Computed values

Crystal; Symmetry; Functional; Remark; Result
NbReO4Cl4; Amm2; r2SCAN+rVV10; -; "mass per unit volume 3.87 g/cm^3; ΔE vs. competing phases -7 meV/atom; cohesive energy per atom 4.87 eV per atom"
SnTe2S6; P-3; the RPA on formation and cohesion (on PBEsol's orbitals); from white Sn; random-phase-approximation (RPA) formation energy -0.14 eV per atom